DFT results

Fe3K2RbF9 in P6_3/mmc | PBE+U | net magnetization: 0.53 μB per atom
ordered W0.25Mo0.75S1.5Se0.5 in Pm | GFN1-xTB (tight binding) (remark: doubtful: it relaxed to a cell whose proportions differ from the given one's by over 8%) | lowest Γ-point phonon frequency excluding acoustic modes (imaginary reported as negative): 21.11 cm-1
α-VSr2O4, +1.5% biaxial strain parallel to (110), zero out-of-plane strain | vdW-DF-cx | net magnetization: 0.12 μB per atom
Sn8AuPd in C222, -0.8% [010] uniaxial strain | PET-MAD-S 1.6 (machine-learned potential) | cell volume per atom: 24.8 A^3/atom
ordered Hg0.5Zn0.5Te in P-4m2, -2.25% [110] uniaxial strain | PET-OMat-S+D3(BJ) (machine-learned potential) (remark: without LO-TO splitting) | top zone-centre optical mode: 176 cm-1
GaSb in F-43m, on the lattice of InSb | DFT-PBEsol | shear sound speed (polycrystalline): 2.195 km/s | θD from the mean sound velocity: 218.0 K; vs lab value: unstrained GaSb (zincblende, F-43m): Debye temperature = 266 K (300 K)
MoSeTe in P-6m2, biaxial ε∥ = -2%, (0001) plane | rev-vdW-DF2 | unit cell dimension a: 3.347 Å | length of lattice vector c: 13.68 Å | density: 7.571 g/cm^3 | average nearest-neighbor distance ⟨dNN⟩: 2.626 Å | min. Te–1NN distance: 2.703 Å | maximum first-shell Te–neighbour separation r_max: 2.703 Å
Ba2SrTi3O9 in P3m1, +2% uniaxial strain along [1-100] | MACE-MPA-0+D3(BJ) (machine-learned potential) | E(ε) − E(0): 2.563 meV/atom | σ_uniaxial (tensile > 0): 2.884 GPa